* SnZrSe4 in I-4, No. 82: rev-vdW-DF2 Voigt–Reuss–Hill shear modulus 8.39 GPa, Young's modulus (Voigt–Reuss–Hill average) 21.77 GPa, elastic stiffness coefficient c11 23.20 GPa, elastic stiffness coefficient c12 10.67 GPa, elastic stiffness coefficient c13 17.37 GPa
* CsLaMo2O8 in P-3m1, No. 164: DFT (PBEsol) Voigt–Reuss–Hill shear modulus 9.49 GPa, Young's modulus (Voigt–Reuss–Hill average) 24.57 GPa, elastic stiffness coefficient c11 44.50 GPa, elastic stiffness coefficient c12 21.52 GPa, elastic stiffness coefficient c13 10.09 GPa, elastic stiffness coefficient c33 22.77 GPa
* barium molybdate in I4_1/amd, No. 141: DFT (PBEsol) Voigt–Reuss–Hill shear modulus 14.96 GPa, Young's modulus (Voigt–Reuss–Hill average) 41.23 GPa, elastic stiffness coefficient c11 99.25 GPa, elastic stiffness coefficient c12 18.94 GPa, elastic stiffness coefficient c13 35.24 GPa
* Sc2AgCu in Cmcm, No. 63: PET-OMat-S (machine-learned potential) Voigt–Reuss–Hill shear modulus 28.45 GPa, Young's modulus (Voigt–Reuss–Hill average) 76.34 GPa, Poisson's ratio (Hill) 0.342, longitudinal wave speed cL in a polycrystal 4.526 km/s, shear sound speed (polycrystalline) 2.220 km/s, Debye temperature derived from elastic moduli 279.2 K
* Mg2Cd2STe3 in Pmm2, No. 25: MACE-MPA-0 (machine-learned potential) Voigt–Reuss–Hill shear modulus 13.52 GPa, Young's modulus (Voigt–Reuss–Hill average) 36.20 GPa, Poisson's ratio (Hill) 0.339, longitudinal wave speed cL in a polycrystal 3.564 km/s, shear sound speed (polycrystalline) 1.761 km/s, Debye temperature derived from elastic moduli 183.9 K
* Hf2TaC2N in I4mm, No. 107: PET-OMAD-S (machine-learned potential) Voigt–Reuss–Hill shear modulus 164.8 GPa, Young's modulus (Voigt–Reuss–Hill average) 408.5 GPa, elastic stiffness coefficient c11 479.7 GPa, elastic stiffness coefficient c12 216.8 GPa, elastic stiffness coefficient c13 97.95 GPa, elastic stiffness coefficient c33 565.8 GPa
* magnesium tungsten oxide in Cmcm, No. 63: PET-OMAD-S (machine-learned potential) Voigt–Reuss–Hill shear modulus 39.82 GPa, Young's modulus (Voigt–Reuss–Hill average) 97.00 GPa, Poisson's ratio (Hill) 0.218, longitudinal wave speed cL in a polycrystal 4.407 km/s, shear sound speed (polycrystalline) 2.646 km/s, Debye temperature derived from elastic moduli 368.3 K
* Sc3Os3Ge2Si in P-62m, No. 189: MACE-MPA-0 (machine-learned potential) Voigt–Reuss–Hill shear modulus 87.62 GPa, Young's modulus (Voigt–Reuss–Hill average) 225.0 GPa, elastic stiffness coefficient c11 321.9 GPa, elastic stiffness coefficient c12 123.4 GPa, elastic stiffness coefficient c13 133.9 GPa, elastic stiffness coefficient c33 189.0 GPa
* YTiSe in P4/nmm: MACE-MPA-0 (machine-learned potential) Voigt–Reuss–Hill shear modulus 41.43 GPa, Young's modulus (Voigt–Reuss–Hill average) 104.2 GPa, elastic stiffness coefficient c11 115.8 GPa, elastic stiffness coefficient c12 70.52 GPa, elastic stiffness coefficient c13 44.28 GPa, elastic stiffness coefficient c33 100.8 GPa
* CoSnCl5F in P1, No. 1: DFT (r2SCAN) Voigt–Reuss–Hill shear modulus 21.34 GPa, Young's modulus (Voigt–Reuss–Hill average) 52.98 GPa, max. Γ phonon freq. (computed cell) 410.6 cm⁻¹, highest spin magnetic moment among all atomic sites 2.611 Bohr magnetons, mixing energy relative to CoSnF6 and CoSnCl6 in the R-3 structure 37.19 meV atom⁻¹, Poisson's ratio (Hill) 0.241
* Ti4Si3Ge in C2/m: PET-MAD-S 1.6 (machine-learned potential) Voigt–Reuss–Hill shear modulus 39.65 GPa, Young's modulus (Voigt–Reuss–Hill average) 107.7 GPa, Poisson's ratio (Hill) 0.358, longitudinal wave speed cL in a polycrystal 6.068 km/s, shear sound speed (polycrystalline) 2.856 km/s, Debye temperature derived from elastic moduli 389.1 K
* AlNb2W3 in P4/mmm, No. 123: PET-MAD-S 1.6 (machine-learned potential) Voigt–Reuss–Hill shear modulus 74.60 GPa, Young's modulus (Voigt–Reuss–Hill average) 197.6 GPa, elastic stiffness coefficient c11 262.1 GPa, elastic stiffness coefficient c12 142.6 GPa, elastic stiffness coefficient c13 140.0 GPa, elastic stiffness coefficient c33 322.5 GPa
* Ti2Pt2PbSi in P-4m2: PET-OMAD-S (machine-learned potential) Voigt–Reuss–Hill shear modulus 60.16 GPa, Young's modulus (Voigt–Reuss–Hill average) 159.1 GPa, elastic stiffness coefficient c11 237.4 GPa, elastic stiffness coefficient c12 90.93 GPa, elastic stiffness coefficient c13 118.7 GPa, elastic stiffness coefficient c33 209.5 GPa
* CaMgSi in F-43m: PET-OMAD-S (machine-learned potential) Voigt–Reuss–Hill shear modulus 27.41 GPa, Young's modulus (Voigt–Reuss–Hill average) 68.15 GPa, elastic stiffness coefficient c11 94.09 GPa, elastic stiffness coefficient c12 19.31 GPa, elastic stiffness coefficient c44 22.22 GPa, Poisson's ratio (Hill) 0.243
* W3Ta in Pmm2: DFT (PBEsol) Voigt–Reuss–Hill shear modulus 108.2 GPa, Young's modulus (Voigt–Reuss–Hill average) 288.3 GPa, Poisson's ratio (Hill) 0.332, longitudinal wave speed cL in a polycrystal 4.816 km/s, shear sound speed (polycrystalline) 2.416 km/s, Debye temperature derived from elastic moduli 317.5 K
* La3BiSe3 in C2/m: SevenNet-l3i5+D3(BJ) (machine-learned potential) Voigt–Reuss–Hill shear modulus 13.21 GPa, Young's modulus (Voigt–Reuss–Hill average) 34.84 GPa, Poisson's ratio (Hill) 0.319, longitudinal wave speed cL in a polycrystal 2.923 km/s, shear sound speed (polycrystalline) 1.507 km/s, Debye temperature derived from elastic moduli 153.3 K
* AuAgTe4 in P2/c, No. 13: DFT (PBEsol) Voigt–Reuss–Hill shear modulus 21.94 GPa, Young's modulus (Voigt–Reuss–Hill average) 54.93 GPa, Poisson's ratio (Hill) 0.252, longitudinal wave speed cL in a polycrystal 2.807 km/s, shear sound speed (polycrystalline) 1.617 km/s, Debye temperature derived from elastic moduli 178.5 K
* fergusonite yttrium niobate: DFT (PBEsol) Voigt–Reuss–Hill shear modulus 68.47 GPa, Young's modulus (Voigt–Reuss–Hill average) 179.0 GPa, max. Γ phonon freq. (computed cell) 800.6 cm⁻¹, Poisson's ratio (Hill) 0.307, longitudinal wave speed cL in a polycrystal 6.607 km/s, shear sound speed (polycrystalline) 3.485 km/s
* Ca3AuAl3Si2 in P-62m: MACE-MPA-0 (machine-learned potential) Voigt–Reuss–Hill shear modulus 45.48 GPa, Young's modulus (Voigt–Reuss–Hill average) 113.2 GPa, elastic stiffness coefficient c11 117.4 GPa, elastic stiffness coefficient c12 44.71 GPa, elastic stiffness coefficient c13 48.22 GPa, elastic stiffness coefficient c33 154.7 GPa
* A15 Nb3Sb, at 4 GPa: PET-OMAD-S (machine-learned potential) Voigt–Reuss–Hill shear modulus 89.80 GPa, Young's modulus (Voigt–Reuss–Hill average) 231.6 GPa, elastic stiffness coefficient c11 332.1 GPa, elastic stiffness coefficient c12 108.8 GPa, elastic stiffness coefficient c44 77.60 GPa, Poisson's ratio (Hill) 0.289
* Y2VAsO8 in I-4m2, No. 119: PET-OMat-S (machine-learned potential) Voigt–Reuss–Hill shear modulus 50.97 GPa, Young's modulus (Voigt–Reuss–Hill average) 134.4 GPa, max. Γ phonon freq. (computed cell) 865.5 cm⁻¹, mixing energy relative to YVO4 and YAsO4 in the I41/amd structure -0.900 meV atom⁻¹, Poisson's ratio (Hill) 0.319, longitudinal wave speed cL in a polycrystal 6.614 km/s
* Ti2Bi5Se12 in C2/m, No. 12: MACE-MPA-0 (machine-learned potential) Voigt–Reuss–Hill shear modulus 12.55 GPa, Young's modulus (Voigt–Reuss–Hill average) 34.42 GPa, Poisson's ratio (Hill) 0.371, longitudinal wave speed cL in a polycrystal 3.085 km/s, shear sound speed (polycrystalline) 1.396 km/s, Debye temperature derived from elastic moduli 153.7 K
* PbGe9 in Cm, No. 8: MACE-MPA-0 (machine-learned potential) Voigt–Reuss–Hill shear modulus 30.48 GPa, Young's modulus (Voigt–Reuss–Hill average) 78.35 GPa, Poisson's ratio (Hill) 0.285, longitudinal wave speed cL in a polycrystal 4.205 km/s, shear sound speed (polycrystalline) 2.304 km/s, Debye temperature derived from elastic moduli 261.9 K
* InSiP in R3m, No. 160: PET-OMAD-S (machine-learned potential) Voigt–Reuss–Hill shear modulus 34.75 GPa, Young's modulus (Voigt–Reuss–Hill average) 89.43 GPa, elastic stiffness coefficient c11 116.1 GPa, elastic stiffness coefficient c12 49.29 GPa, elastic stiffness coefficient c13 38.96 GPa, elastic stiffness coefficient c33 144.0 GPa
* Mg5Se2Te3 in I-4m2: DFT (PBEsol) Voigt–Reuss–Hill shear modulus 12.49 GPa, Young's modulus (Voigt–Reuss–Hill average) 33.95 GPa, elastic stiffness coefficient c11 61.73 GPa, elastic stiffness coefficient c12 25.61 GPa, elastic stiffness coefficient c13 35.46 GPa
* GaIn3Sb3As in Pmm2, No. 25: DFT (PBEsol) Voigt–Reuss–Hill shear modulus 22.63 GPa, Young's modulus (Voigt–Reuss–Hill average) 58.44 GPa, Poisson's ratio (Hill) 0.291, Vickers hardness predicted by an empirical model 3.417 GPa, longitudinal wave speed cL in a polycrystal 3.686 km/s, shear sound speed (polycrystalline) 2.000 km/s
* LaAgGaIn in F-43m, No. 216: MACE-MPA-0 (machine-learned potential) Voigt–Reuss–Hill shear modulus 13.53 GPa, Young's modulus (Voigt–Reuss–Hill average) 37.60 GPa, elastic stiffness coefficient c11 79.86 GPa, elastic stiffness coefficient c12 45.10 GPa, elastic stiffness coefficient c44 11.43 GPa, Poisson's ratio (Hill) 0.390
* HfTiCSb in P-6m2, No. 187: PET-OMat-S (machine-learned potential) Voigt–Reuss–Hill shear modulus 66.50 GPa, Young's modulus (Voigt–Reuss–Hill average) 171.4 GPa, elastic stiffness coefficient c11 207.7 GPa, elastic stiffness coefficient c12 94.83 GPa, elastic stiffness coefficient c13 97.80 GPa, elastic stiffness coefficient c33 219.7 GPa
* Co2P2SeS in P2_1, No. 4: HSEsol Voigt–Reuss–Hill shear modulus 143.3 GPa, Young's modulus (Voigt–Reuss–Hill average) 333.5 GPa, max. Γ phonon freq. (computed cell) 491.1 cm⁻¹, mixing energy relative to CoPSe and CoPS in the P213 structure 15.25 meV atom⁻¹, Poisson's ratio (Hill) 0.164, longitudinal wave speed cL in a polycrystal 7.677 km/s
* Hg3ZnSeSTe2 in Amm2, No. 38: Stillinger-Weber (force field) Voigt–Reuss–Hill shear modulus 18.46 GPa, Young's modulus (Voigt–Reuss–Hill average) 49.68 GPa, max. Γ phonon freq. (computed cell) 334.4 cm⁻¹, mixing energy relative to Hg3ZnSe2Te2 and Hg3ZnS2Te2 in the Amm2 structure -1.654 meV atom⁻¹, Poisson's ratio (Hill) 0.345, longitudinal wave speed cL in a polycrystal 3.226 km/s
* NaBaTeF in P4/nmm, No. 129: PET-MAD-S 1.6 (machine-learned potential) Voigt–Reuss–Hill shear modulus 17.48 GPa, Young's modulus (Voigt–Reuss–Hill average) 44.43 GPa, elastic stiffness coefficient c11 65.11 GPa, elastic stiffness coefficient c12 11.44 GPa, elastic stiffness coefficient c13 24.59 GPa, elastic stiffness coefficient c33 41.46 GPa
* Ga4PAs2Sb in R3m, No. 160: GFN1-xTB (tight binding) Voigt–Reuss–Hill shear modulus 20.05 GPa, Young's modulus (Voigt–Reuss–Hill average) 54.04 GPa, elastic stiffness coefficient c11 84.81 GPa, elastic stiffness coefficient c12 55.52 GPa, elastic stiffness coefficient c13 33.98 GPa, elastic stiffness coefficient c33 114.7 GPa